Calculated properties

At the HSE06 level, nitrogen at the sulfur position (NS) in orthorhombic Ag3AsS4 (Pmn2_1) (2a (0, 0.1, 0.61)) shows a (+1/0) defect level above the top of the valence band of 0.08 eV, a donor ionization energy (+1/0) of 1.48 eV, an acceptor ionization energy (0/-1) of 0.52 eV and a (0/-1) defect level below the bottom of the conduction band of 1.04 eV.
According to HSE06, nitrogen at the sulfur position (NS) in tetragonal Ag2MgSnS4 (P-42m) has an acceptor ionization energy (0/-1) of 0.75 eV and a (0/-1) defect level below the bottom of the conduction band of 0.85 eV.
According to HSE06, nitrogen at the sulfur position (NS) in monoclinic ordered AgTe0.5S1.5 (Cc) (4a (0.23, 0.23, 0.1)) has a (+2/+1) defect level above the top of the valence band of 0.24 eV, a (+2/+1) defect level below the bottom of the conduction band of 2.03 eV, a (+1/0) defect level above the top of the valence band of 0.62 eV, a donor ionization energy (+1/0) of 1.66 eV, an acceptor ionization energy (0/-1) of 0.69 eV and a (0/-1) defect level below the bottom of the conduction band of 1.58 eV.
According to HSE06, C on O's site next to interstitial Na in α-quartz SiO2 (P3221) (remark: C_O–Na_i(+2) may not be converged; C_O–Na_i(+1) is lower with its parts further apart) has a (+2/+1) defect level above the top of the valence band of 1.48 eV and a (+2/+1) defect level below the bottom of the conduction band of 6.30 eV.